At the B3LYP-D4/C-PCM with 12 explicit outer waters level, [Ba(HO2)(H2O)8]+ in water (capped square antiprismatic, singlet, ligand bound by 1 OH, protonated at coordinated O; ligand, in any protonation state: peroxide) shows a mean bond length from Ba to the ligand's OH of 2.830 Å, a mean bond length from Ba to water of 2.892 Å, a number of hydrogen bonds donated to the outer waters of 14 and a number of hydrogen bonds accepted from the outer waters of 8.